Simulation summary

## vanadium iron phosphide VFeP in F-43m, No. 216
DFT (r2SCAN) results
mean electron effective mass: 0.46 m_e

## GeF2 (germanium difluoride) in Pnma, No. 62, +1.5% biaxial strain parallel to (001)
revPBE+D3(BJ) results
mean electron effective mass: 1.07 m_e